## Lu₃Bi₂O₅Cl₅ (P2₁/m, monoclinic)
PBE0 results
computed direct band gap: 5.43 eV
crystal density: 6.58 g/cm^3

## Hf₃Pt (Pm-3n, cubic)
DFT-r2SCAN results
crystal density: 15.59 g/cm^3
formation energy with respect to competing phases: 75 meV/atom
atomisation energy per atom: 6.75 eV/atom
electronic density of states at the Fermi level N(EF): 1.16 per eV per atom